First-principles data

With HSE06 + SOC, we obtain for free holes in CdZnS₂ in No. 33 a thermoelectric power (TEP) at 900 K with doping of 1e+18 per cubic centimetre of 727 μV K⁻¹, a thermoelectric power (TEP) at 900 K with doping of 1e+19 per cubic centimetre of 528 μV K⁻¹, a thermoelectric power (TEP) at 900 K with doping of 1e+20 per cubic centimetre of 333 μV K⁻¹ and a thermoelectric power (TEP) at 900 K with doping of 1e+21 per cubic centimetre of 152 μV K⁻¹.
With r2SCAN + SOC, we obtain for holes in Hf2ZrNi4Bi4 in I-42m (remark: The undoped crystal's own electrons and holes change the coefficient by 10 μV/K or more up to 10¹⁸ per cm³ at 600 K and up to 10²⁰ at 900 K, and the second set's often at heavier doping and lower temperature too. Those values, of which some even have their sign reversed, hang on the gap, and on giving electrons and holes the same relaxation time. HSE06 gives these bands a gap of 0.63 eV) a thermoelectric power (TEP) at 900 K with doping of 1e+18 per cubic centimetre of -95 μV K⁻¹, a thermoelectric power (TEP) at 900 K with doping of 1e+19 per cubic centimetre of 153 μV K⁻¹, a thermoelectric power (TEP) at 900 K with doping of 1e+20 per cubic centimetre of 329 μV K⁻¹ and a thermoelectric power (TEP) at 900 K with doping of 1e+21 per cubic centimetre of 157 μV K⁻¹.
With r2SCAN + SOC, we obtain for free holes in Na₂PtF₆ in No. 150 (remark: The holes are so heavy that they may hop rather than move in bands, which the calculation assumes) a thermoelectric power (TEP) at 900 K with doping of 1e+18 per cubic centimetre of 818 μV K⁻¹, a thermoelectric power (TEP) at 900 K with doping of 1e+19 per cubic centimetre of 621 μV K⁻¹, a thermoelectric power (TEP) at 900 K with doping of 1e+20 per cubic centimetre of 422 μV K⁻¹ and a thermoelectric power (TEP) at 900 K with doping of 1e+21 per cubic centimetre of 218 μV K⁻¹.
Calculations on conduction electrons in Sr₄CaTe₅ in No. 139 with HSE06 + SOC yield a thermoelectric power (TEP) at 900 K with doping of 1e+18 per cubic centimetre of -616 μV K⁻¹, a thermoelectric power (TEP) at 900 K with doping of 1e+19 per cubic centimetre of -418 μV K⁻¹, a thermoelectric power (TEP) at 900 K with doping of 1e+20 per cubic centimetre of -226 μV K⁻¹ and a thermoelectric power (TEP) at 900 K with doping of 1e+21 per cubic centimetre of -74 μV K⁻¹.